Simulation summary

DD-PBE0 on HSE06 geometries gives the S_As–O_As center in zincblende GaAs (space group F-43m) (charge +1, spin 1/2, about Cs symmetry, nucleus: As with 4 Ga at 2.45 to 2.47 Å, 10.12 Å from the atom with the most spin) (remark: this charge is never the stable one; the isotropic part lacks core polarization) an isotropic ⁷⁵As hyperfine coupling a of 7.54 MHz and an axial ⁷⁵As hyperfine coupling b (A∥ = a + 2b) of 1.80 MHz.